Simulation summary

SnGe4SeTe4 (space group R3m), +1.5% uniaxial strain along [0001] | PBEsol | computed minimum direct energy gap 0.477 eV